Calculated properties

Calculations on monoclinic Ag2 Au6 Mn1 (C2/m) with MS-B86bl yield an electronic DOS in a window of about ±0.2 eV centered on the Fermi energy of 0.283 states/eV per atom, a spin polarization near the Fermi level of -1.79 % and a largest single-site spin moment (m_max) of 4.227 Bohr magnetons.

With HSEsol, we obtain for the (010) surface plane of orthorhombic Mo5 Ti1 V6 (Cmmm) (12.9 Å film) (remark: doubtful: it includes the strain energy of another functional's geometry) a surface energy σ of 3.10 J m⁻².

With DFT-PBEsol, we obtain for the (11-20) surface plane of hexagonal P1 Te1 Y2 (P63/mmc) (4.1 Å film) a work function φ of 3.53 eV.

Calculations on Cu_{Pt} (next to 8 Fe and 4 Pt) in orthorhombic Fe5 Pt3 (Cmmm) (1 in 12) with DFT-PBEsol yield an electronic DOS in a window of about ±0.4 eV centered on the Fermi energy of 0.983 states/eV per atom, a spin polarization near the Fermi level of -32.64 %, a net spin magnetic moment per cell of 57.89 Bohr magnetons and a largest single-site spin moment (m_max) of 2.765 Bohr magnetons.

Calculations on N_{i}^0 in orthorhombic Al2 Ga1 Ni1 Rh2 Ti3 (Amm2) (27-atom cell, from the pure elements) with DFT-HSE06 (remark: doubtful: it includes the strain energy of another functional's geometry) yield a defect formation energy of -0.03 eV.

With DFT-r2SCAN, we obtain for the (10-10) surface plane of rhombohedral Ag1 Ga1 In2 Sc4 (R-3m) (7.0 Å film) a surface energy σ of 1.26 J m⁻².

Calculations on In_{Zr} in Ruddlesden-Popper Ba2ZrO4 (I4/mmm) (1 in 5) with DFT-r2SCAN yield a net spin magnetic moment per cell of 1 Bohr magnetons and a largest single-site spin moment (m_max) of 0.144 Bohr magnetons.

With DFT-r2SCAN, we obtain for rhombohedral ordered HfAs0.5P0.5 (R-3m) an electronic DOS in a window of about ±0.2 eV centered on the Fermi energy of 0.379 states/eV per atom and an average Fermi velocity of 5.967 10⁵ m/s.

With rVV10, we obtain for a sheet of TeAsI (P21/m) (4 layers) a cleaving energy of 0.36 J m⁻².

With HSE12s, we obtain for the (11-20) surface of Hf4GaSnN2 (P-6m2) (4.8 Å film) (remark: doubtful: it includes the strain energy of another functional's geometry) a surface energy σ of 1.78 J m⁻².

Calculations on the (100) surface plane of monoclinic Cu3 Pd8 (C2/m) (8.3 Å film) with DFT-PBEsol yield a calculated energy gap of 0.00 eV.

With DFT-HSE06, we obtain for S_{Ga}^0 in tetragonal Ga1 Hf1 S1 (P4/nmm) (48-atom cell) (remark: doubtful) an electronic DOS in a window of about ±0.4 eV centered on the Fermi energy of 0.177 states/eV per atom.

With DFT-HSE06, we obtain for Sb substituting for Ge (9-fold site) in Zr5Ge3 (Fmmm) (1 in 12) an electronic DOS in a window of about ±0.4 eV centered on the Fermi energy of 0.670 states/eV per atom.

Calculations on monoclinic Cl4 Hg1 In2 Pb1 (C2/m) with r2SCAN+SOC yield a calculated energy gap of 1.64 eV.

Calculations on the (10-11) surface plane of rhombohedral S1 Sc4 (R-3m) (5.8 Å film) with PET-MAD-S 1.6 (machine-learned potential) (remark: doubtful: the cells may differ in a second way, such as a distortion that only some of them made, so their differences needn't come from the stated change) yield a surface energy σ of 0.99 J m⁻².

With DFT-r2SCAN, we obtain for Nb_{Ta} in cubic Al1 Ir1 Ta1 Tc1 (F-43m) (12.5% Nb) an electronic DOS in a window of about ±0.4 eV centered on the Fermi energy of 0.049 states/eV per atom.

With DFT-r2SCAN, we obtain for the (001) surface plane of orthorhombic Ca2 N3 P1 (Cmce) (5.6 Å film) an EA of 1.58 eV.

Calculations on cubic Al1 Cl6 Cs2 Rb1 (Fm-3m) with DFT-HSE06 yield a unit cell dimension a of 10.92 Å.

With DFT-HSE06, we obtain for orthorhombic Hf1 Sr2 Te4 (Pbam) a mean atomic volume of 35.0 A^3/atom.

Calculations on the (001) surface plane of tetragonal Cu1 Pt2 (I4/mmm) (11.2 Å film) with HSE12 yield an electronic DOS in a window of about ±0.2 eV centered on the Fermi energy of 0.570 states/eV per atom.

Calculations on Cd_{W} (14-fold site) in β-W (1 in 32) with DFT-r2SCAN yield an electronic DOS in a window of about ±0.4 eV centered on the Fermi energy of 0.424 states/eV per atom.

Calculations on In_{Si} in monoclinic O6 Si2 Zr1 (C2/c) (1 in 8) with DFT-r2SCAN yield a calculated largest spacing between adjacent energy levels near the Fermi level of 5.199 eV and a calculated electronic gap between occupied and empty levels of 0.037 eV.

With rev-vdW-DF2, we obtain for Ta_{Ba} in EuGe2-type BaSi2 (1 in 9) (remark: doubtful: it includes the strain energy of another functional's geometry) a substitutional energy of 3.00 eV.

Calculations on the (010) surface plane of monoclinic Ba1 N6 (P21/m) (6.5 Å film) with DFT-PBEsol yield an EA of 1.37 eV.